DFT results

DFT-r2SCAN run on MgCd2ZnO4 (space group C2/m), In_Cd, 1 in 8 finished: a-axis lattice constant = 10.65 Å, cell length b = 3.162 Å, c lattice constant = 5.482 Å, average of the 6 shortest interatomic distances from the doping site = 2.226 Å, ΔV/V (per-atom volumes) = 1.103 %
DFT-r2SCAN run on YCdAl (space group Cmcm) finished: a-axis lattice constant = 4.669 Å, cell length b = 8.111 Å, c lattice constant = 7.242 Å, density = 5.529 g/cm3, mean nearest-neighbour (NN) spacing = 2.882 Å, mean separation ⟨d⟩ between aluminum and its 3 closest neighbors = 2.700 Å